trigonal Cd₆S₃SeTe₂ (P3m1, No. 156), substitutional Zn impurity at the Cd site (site 3 of 6), sublattice concentration 1/18 by DFT-PBEsol => lattice constant a 4.285 Å, lattice constant c 21.10 Å, mean distance from the doped site to its 4 nearest neighbours 2.473 Å, change in volume per atom -1.259 %
tetragonal cobalt distannide (I4/mcm, No. 140) by r²SCAN+rVV10 => formation energy 0.05 eV per atom
CdGeBrCl₅, sheet by DFT (r2SCAN) (remark: doubtful) => electron affinity 4.94 eV
tetragonal lithium gallium selenide (P-4m2, No. 115), substitutional Co impurity at the Li site, sublattice concentration 1/8 by DFT-PBEsol => net spin moment of the cell 2.074 μB, largest spin moment on one atom 1.657 μB